First-principles data

Crystal & Theory & Remark & Diffusion barrier of the Ge_RhV_Rh pair along [1$\bar{1}$0] [eV] & Diffusion barrier of the Ge_RhV_Rh pair along [33$\bar{2}$] [eV] & E$_{m}$ of the Ge interstitial/interstitialcy along [1$\bar{1}$0] [eV] & E$_{m}$ of the Ge interstitial/interstitialcy along [33$\bar{2}$] [eV] \\
\hline
Ge diffusion along the Σ11 [1$\bar{1}$0] symmetric tilt boundary with a (113) boundary plane in fcc Rh & RPBE & the same calculation in r2SCAN missed its lab check & 1.00 & 1.48 & 1.84 & 1.84 \\